First-principles data

Compound & Case & Functional & Lowest unoccupied level of the slab (after the step, with any gaseous product gone, relative to vacuum) [eV] \\
\hline
α-Al$_{2}$O$_{3}$(0001) hydroxylated to 15.3 bridging OH/nm² & reaction O-H* + O-Ta(NMe2)4* → (O)2Ta(NMe2)3* + HNMe2 (later ligand exchange; following O-H* + Ta(NMe2)5 → O-Ta(NMe2)4* + HNMe2; the grafted Ta is bonded to one O of the surface), slab area 1.37 nm² per cell & HSE06-D3(BJ)//r2SCAN+rVV10 & -0.88 \\
OH-terminated α-cristobalite SiO$_{2}$(101) with 4.9 OH nm⁻² as single silanols & reaction O-H* + SiF4 → O-SiF3* + HF (first ligand exchange), slab area 1.63 nm² per cell & HSE06-D3(BJ)//r2SCAN+rVV10 & -1.51 \\